Calculated properties

formula	space group	case	functional	remark	migration barrier in all three dimensions [eV]	dissolution energy of Pd at the rate-limiting saddle point (reference: bulk palladium) [eV]	true interstitial energy above the ground-state configuration on a host lattice site [eV]	migration barrier for purely interstitial diffusion, without occupying a host lattice site [eV]
HfC (hafnium monocarbide)	Fm-3m	Pd_i diffusion	optB86b-vdW on r²SCAN geometries	not checked against measurements	2.15	9.09	1.50	0.65